Calculated properties

When a substrate-free layer, 0.61 nm thick, parallel to the (100) plane of cubic scandium trialuminide in Pm-3m (thickness 3 atomic layers, two Al-terminated surfaces, plus an ordered top-side O adlayer, areal density 6 at./nm², T = 300 K, I ∥ [010], resolved by atomic-sphere weights) is calculated with r2SCAN, the G$_{ads}$/G$_{total}$ (ballistic, adsorbed O) is 9.1 %, the relative contribution of atomic layer 1 from the top (aluminum) to the ballistic conductance is 12.2 %, the ballistic conductance projected onto layer 2 from the top (Al + Sc), normalized to the total is 53.9 % and the relative contribution of atomic layer 3 from the top (aluminum) to the ballistic conductance is 24.8 %.
When a substrate-free layer, 1.86 nm thick, parallel to the (100) plane of cubic nickel monoaluminide in Pm-3m (thickness 13 atomic layers, two Al-terminated surfaces, T = 300 K, I ∥ [010], resolved by atomic-sphere weights) is calculated with r2SCAN, the relative contribution of atomic layer 1 from the top (aluminum) to the ballistic conductance is 2.4 %, the relative contribution of atomic layer 2 from the top (nickel) to the ballistic conductance is 14.5 %, the relative contribution of atomic layer 3 from the top (aluminum) to the ballistic conductance is 1.3 %, the relative contribution of atomic layer 4 from the top (nickel) to the ballistic conductance is 13.5 %, the relative contribution of atomic layer 5 from the top (aluminum) to the ballistic conductance is 1.4 % and the relative contribution of atomic layer 6 from the top (nickel) to the ballistic conductance is 16.2 %.
We ran r2SCAN on a substrate-free layer, 1.17 nm thick, parallel to the (001) plane of tetragonal tantalum arsenide in I4$_1$md (thickness 8 atomic layers, Ta-terminated upper face and a different lower face, T = 300 K, current flow along the more resistive in-plane <100> axis, decomposed by projection onto atom-centered spheres) (remark: a lower magnetic state may have been missed; magnetic here, unlike the bulk, perhaps spuriously) and found that its relative contribution of atomic layer 1 from the top (tantalum) to the ballistic conductance is 31.7 %, its relative contribution of atomic layer 2 from the top (arsenic) to the ballistic conductance is 3.5 %, its relative contribution of atomic layer 3 from the top (tantalum) to the ballistic conductance is 20.2 %, its relative contribution of atomic layer 4 from the top (arsenic) to the ballistic conductance is 2.7 %, its relative contribution of atomic layer 5 from the top (tantalum) to the ballistic conductance is 15.2 % and its relative contribution of atomic layer 6 from the top (arsenic) to the ballistic conductance is 2.7 %.
When a free-standing 0.22 nm thick (100) film of CoSi in P213 (4 atomic layers, both faces Co/Si-terminated and cut 0.87 Å above the next Co/Si layer, 300 K, current along the less conductive in-plane <100> axis, by projection on atomic spheres) is calculated with r2SCAN (remark: the relaxation wasn't fully converged; magnetic here, unlike the bulk, perhaps spuriously; functionals differ widely on its moments), the relative contribution of atomic layer 1 from the top (cobalt) to the ballistic conductance is 42.9 % and the relative contribution of atomic layer 2 from the top (silicon) to the ballistic conductance is 7.1 %.
When a free-standing 3.02 nm thick (111) film of W in Im-3m (33 atomic layers, 300 K, current along [10-1], by projection on atomic spheres) is calculated with r2SCAN, the layer-resolved ballistic conductance fraction (layer 1 from the top) is 4.9 %, the layer-resolved ballistic conductance fraction (layer 2 from the top) is 3.0 %, the layer-resolved ballistic conductance fraction (layer 3 from the top) is 4.5 %, the layer-resolved ballistic conductance fraction (layer 4 from the top) is 2.6 %, the layer-resolved ballistic conductance fraction (layer 5 from the top) is 2.1 % and the layer-resolved ballistic conductance fraction (layer 6 from the top) is 3.0 %.
When a substrate-free layer, 0.75 nm thick, parallel to the (101) plane of tetragonal copper dialuminide in I4/mcm (12-atomic-layer slab, Al-terminated on both sides, unrelaxed spacing of 0.34 Å to the subsurface Cu layer, T = 300 K, transport along [1-1-1], projected onto atomic spheres) is calculated with r2SCAN, the relative contribution of atomic layer 1 from the top (aluminum) to the ballistic conductance is 5.6 %, the relative contribution of atomic layer 2 from the top (copper) to the ballistic conductance is 14.4 %, the relative contribution of atomic layer 3 from the top (aluminum) to the ballistic conductance is 5.2 %, the relative contribution of atomic layer 4 from the top (aluminum) to the ballistic conductance is 5.3 %, the relative contribution of atomic layer 5 from the top (copper) to the ballistic conductance is 14.1 % and the relative contribution of atomic layer 6 from the top (aluminum) to the ballistic conductance is 5.5 %.
We ran r2SCAN on a substrate-free layer, 1.81 nm thick, parallel to the (111) plane of cubic ruthenium aluminide in Pm-3m (thickness 21 atomic layers, two Al-terminated surfaces, T = 300 K, I ∥ [10-1], resolved by atomic-sphere weights) and found that its relative contribution of atomic layer 1 from the top (aluminum) to the ballistic conductance is 1.1 %, its relative contribution of atomic layer 2 from the top (ruthenium) to the ballistic conductance is 11.4 %, its relative contribution of atomic layer 3 from the top (aluminum) to the ballistic conductance is 0.4 %, its relative contribution of atomic layer 4 from the top (ruthenium) to the ballistic conductance is 8.3 %, its relative contribution of atomic layer 5 from the top (aluminum) to the ballistic conductance is 0.3 % and its relative contribution of atomic layer 6 from the top (ruthenium) to the ballistic conductance is 8.6 %.
When a substrate-free layer, 1.1 nm thick, parallel to the (111) plane of cubic titanium nitride in Fm-3m (thickness 9 atomic layers, two Ti-terminated surfaces, T = 300 K, I ∥ [10-1], resolved by atomic-sphere weights) is calculated with r2SCAN (remark: magnetic here, unlike the bulk, perhaps spuriously), the relative contribution of atomic layer 1 from the top (titanium) to the ballistic conductance is 25.1 %, the relative contribution of atomic layer 2 from the top (nitrogen) to the ballistic conductance is 1.2 %, the relative contribution of atomic layer 3 from the top (titanium) to the ballistic conductance is 13.0 %, the relative contribution of atomic layer 4 from the top (nitrogen) to the ballistic conductance is 1.8 % and the relative contribution of atomic layer 5 from the top (titanium) to the ballistic conductance is 17.7 %.